Calculated properties

- Sc₂VAsO₈ [I-4m2]: DFT (LDA) onset of the high-absorption region (α ≥ 10/μm) 3.710 eV, R at 589 nm 16.45 %, n(589 nm) 2.364, imaginary part of the refractive index at 589 nm 0.000, n(193 nm) 2.530, imaginary part of the refractive index at 193 nm 1.631